Simulation summary

According to DFT-PBEsol, Ta3B2 (P4/mbm) has a density of states within about 0.4 eV of the Fermi level of 0.285 states/eV per atom.
At the DFT-r2SCAN level, AgPdAl2 (Fm-3m) shows a density of states within about 0.4 eV of the Fermi level of 0.194 states/eV per atom.
At the r2SCAN+D3(BJ) level, a neutral Ge antisite on the Sn site (next to 3 Ge and 1 Sn) in ordered Ge0.4Sn0.6 (C2/m) (30-site supercell) shows a density of states within about 0.4 eV of the Fermi level of 0.059 states/eV per atom.
At the SCAN level, TaNb2C3 (I4/mmm) shows a density of states within about 0.4 eV of the Fermi level of 0.308 states/eV per atom.
At the DFT (LDA) level, Hg substituting for Ag (9-fold site) in RbAg4In6 (P-6m2) (25% Hg) shows a density of states within about 0.4 eV of the Fermi level of 0.357 states/eV per atom.
At the DFT-r2SCAN level, Ag2Cr3Se5STe (P31m) (remark: doubtful) shows a density of states within about 0.4 eV of the Fermi level of 0.431 states/eV per atom and a spin polarisation near the Fermi level of 63.64 %.
At the DFT-PBEsol level, a substitutional Ni impurity at the Co site (site 8 of 8) in Co4Cu3 (P3m1) (4.17% Ni-doped) shows a density of states within about 0.4 eV of the Fermi level of 0.793 states/eV per atom, a spin polarisation near the Fermi level of -49.72 %, a net spin moment of the cell of 36.54 μB and a largest spin moment on one atom of 1.632 μB.
At the DFT-PBE level, a substitutional Pb impurity at the Mg site in Mg2InSn (Cmmm) (12.5% Pb-doped) (remark: doubtful: the k-mesh, or the interpolation on it, may be too coarse) shows a density of states within about 0.4 eV of the Fermi level of 0.425 states/eV per atom.
According to DFT-PBE, Fe substituting for Ga in GaAlNAs (R3m) (1 in 7) has a density of states within about 0.4 eV of the Fermi level of 0.184 states/eV per atom, a spin polarisation near the Fermi level of -34.49 %, a net spin moment of the cell of 1.251 μB and a largest spin moment on one atom of 1.390 μB.
At the GFN1-xTB (tight binding) level, a substitutional Sn impurity at the Pt site (next to 6 Se) in Pt3S2Se4 (P-3m1) (1 out of 12) shows a density of states within about 0.4 eV of the Fermi level of 0.295 states/eV per atom.
According to r2SCAN+SOC, HfTiGe2Si2 (F222) has a density of states within about 0.4 eV of the Fermi level of 0.326 states/eV per atom.
At the r2SCAN+rVV10 level, W3MoN4 (Cm) shows a density of states within about 0.4 eV of the Fermi level of 0.519 states/eV per atom.
At the DFT (LDA) level, Fe substituting for Mn (site 1 of 2) in Mn2CoNiP2 (P21/m) (25% Fe) shows a density of states within about 0.4 eV of the Fermi level of 0.760 states/eV per atom, a spin polarisation near the Fermi level of -36.28 %, a net spin moment of the cell of 8.225 μB and a largest spin moment on one atom of 2.181 μB.
According to DFT-PBE, a substitutional C impurity at the N site in B2NAs (C2/m) (25% C-doped) has a density of states within about 0.4 eV of the Fermi level of 0.161 states/eV per atom.
According to DFT-r2SCAN, a neutral Ge vacancy (next to 6 Co and 3 Ti) in Ti3Co3Ge2Si (P3) (27-site supercell) has a density of states within about 0.4 eV of the Fermi level of 0.723 states/eV per atom.
According to DFT-PBE, a substitutional Sn impurity at the Ti site in ZrTi2N3 (I4/mmm) (1 out of 10) has a density of states within about 0.4 eV of the Fermi level of 0.395 states/eV per atom.